Simulation summary

initially clean Ag(100) after adsorption of 3.0 F atoms per nm², 1.33 nm² surface cell by r2SCAN+rVV10 (remark: this method missed its lab check on level shifts) → work function 5.01 eV, change in work function from the unmodified surface 0.73 eV
gas-phase electron-impact dissociative ionization of Y(iPr)Cl₂ to YCl₂⁺ + iPr + 2 e⁻ by PBE0-D3(BJ)//ωB97X-D3(BJ) (remark: not checked against measurements) → thermochemical threshold energy at 0 K 9.07 eV
zinc blende GaN with Be on 25% of the cation sites and Zr on 25% of the cation sites, stress-free, one quasi-random Ga24Be12Zr12N48 cell by r2SCAN+rVV10 → effective coordination number of N 3.8, mean bond length of N 1.935 Å
CNH₂* → CNH* + H* on Al/Cu-terminated θ-CuAl₂(101) by harmonic transition-state theory on r2SCAN+rVV10//rev-vdW-DF2 (remark: the same calculation in rev-vdW-DF2 missed its lab check on barriers) → log10 of the forward rate constant in s⁻¹ (200 °C) 3.6, log10 of the forward rate constant in s⁻¹ (300 °C) 5.3, log10 of the forward rate constant in s⁻¹ (400 °C) 6.5, log10 of the backward rate constant in s⁻¹ (300 °C, per site at unit coverages) 2.3
amorphous GaZnO_x (Ga/Zn = 2/1), O atom (bonded to 2 Ga and 2 Zn; 3.24 Å from the defect) at interstitial H (charge +1; as a hydroxyl; nearest metals Zn at 2.3 Å, Ga at 2.4 Å, Zn at 2.8 Å, Ga at 3.0 Å and Ga at 3.1 Å) by DFT-r2SCAN (remark: such values missed their lab check; a learned potential made the glass) → quadrupole coupling C_Q of ¹⁷O 2.71 MHz, field-gradient asymmetry η 0.66
hexagonal BN, complex of Si at the B position and C at the N position, at the measured lattice, charge +1, spin 1/2, about Cs symmetry, nucleus: Si with 3 N at 1.67 to 1.94 Å and 1 C at 1.74 Å, part of the defect, 1.74 Å from the atom with the most spin by DD-PBE0 on HSE06 geometries → net spin on the atom (in its Voronoi cell) 0.025 electrons
monoclinic HfO₂ (P2₁/c), Al at the Hf position, in the q = -1 charge state by HSE06 (partly with r2SCAN force constants) + T-matrix (remark: not checked against measurements; the defect's scattering is probably a little low; a charged defect's resonance can depend on the cell's size; the host's anharmonic force constants fit less well than usual) → lowest resonant phonon-scattering frequency (sharp or broad, from the scattering phase shifts) 4.4 THz
amorphous GaZnO_x (Ga/Zn = 1/1), O atom (neighbours Ga at 1.82 Å (which has 4 O), Ga at 1.94 Å (3 O), Ga at 1.96 Å (5 O); 2.8 Å from the defect) at an O vacancy (charge 0; the missing O was bonded to 3 Ga; nearest metals Ga at 1.5 Å, Ga at 1.7 Å, Ga at 2.7 Å, Zn at 3.1 Å and Zn at 3.2 Å), 1 eV broadening, energies calibrated against the measured ZnO peak by r2SCAN with a full core hole (remark: such values missed their lab check; a learned potential made the glass) → onset of the O K-edge absorption (where the cross-section reaches 0.25 Mb) 532.57 eV, centroid of the O K-edge absorption (over 528 to 548 eV) 538.76 eV, peak energy of the O K-edge absorption (1st of 3 peaks) 535.7 eV, peak energy of the O K-edge absorption (2nd of 3 peaks) 540.2 eV, peak energy of the O K-edge absorption (3rd of 3 peaks) 547.2 eV
amorphous InGaZnO4 with 6.9 OH per nm², band of the O-H stretch of hydrogen-bonded OH bonded to two Zn (one mode per cell) at the reacting site after the step O-H* + Si(OEt)4 → O-Si(OEt)3* + EtOH, 1.2 nm² cell by DFT-PBEsol (remark: not checked against measurements; one small patch, and a learned potential made the glass; the product may have lower forms; rough, from few k-points) → infrared intensity (per cell, summed over both in-plane directions) 430 km/mol
the reaction CH3OH* → CH3O* + H* on Rh(111) precovered with 1.9 acac per nm², 1.57 nm² cell, acac: acetylacetonate by rev-vdW-DF2 (remark: the barrier may be too high, as the path starts above the reactants' lowest state) → O-H distance in the transition state (breaking bond) 1.53 Å, magnitude of the transition state's imaginary frequency (rigid slab) 765 cm-1, net Bader charge on the adsorbate in the transition state -0.33 e, zero-point correction to the forward barrier -0.25 eV
Sc_Si defect 0.6 Å beneath the Ni-terminated (100) surface of δ-Ni₂Si, indexed with b < a < c by r2SCAN+rVV10 on rescaled rev-vdW-DF2 geometries (remark: the same calculation in rev-vdW-DF2 missed its lab check on pure metals; the clean slab may be magnetic) → substitution energy (Sc taken from solid Sc, Si returned to solid Si) 0.85 eV
Ru(CO)₅* → Ru(CO)₄* + CO* on Ru(0001) precovered with 10.1 H atoms/nm², surface cell area 1.59 nm² by optB88-vdW//rev-vdW-DF2 (remark: the same calculation in rev-vdW-DF2 missed its lab check on clean surfaces' barriers; a ligand is bound by another atom than usual; an adsorbed state may be short-lived; it may split as it lands; the search may have missed a lower arrangement of the layer) → activation barrier from the adsorbed reactant 0.12 eV